DFT results

Cs4ZnBeSn2Te8 (P4_2/nnm) by Boltzmann equation in r²SCAN+rVV10 => relative coherence contribution to the lattice thermal conductivity at 300 K (dispersion-corrected r2SCAN) 15 %, highest-to-lowest directional ratio of lattice thermal conductivity κ_l at 300 K obtained by solving the BTE with r2SCAN force constants 2.29, minimum principal component of κ_ph(300 K) from the BTE at the r²SCAN level 0.70 W/(m K), mean relative phonon linewidth at 300 K (dispersion-corrected r2SCAN) 2.4 %, direction-averaged lattice contribution to the thermal conductivity at 300 K from Boltzmann transport theory at the r2SCAN level 1.01 W/(m K)